Within LAK on r2SCAN geometries, Ge-doped AlSb (F-43m, 2.7×10²⁰ cm⁻³, 1.56% of Sb sites substituted) (neutral dopants in a periodic supercell, lattice constants fixed at the undoped r2SCAN+rVV10 values, without SOC) (remark: the same calculation in HSE06 missed its lab check) is found to have a calculated energy gap change due to doping, between the band edges of host character of -0.023 eV.
Cd on Ti's site in TiC (Fm-3m) was studied in DFT (r2SCAN), where its Bader charge on Cd equals 0.90 e, its magnetic moment on the Cd atom equals 0 Bohr magnetons and its shortest cadmium-carbon distance equals 2.29 Å.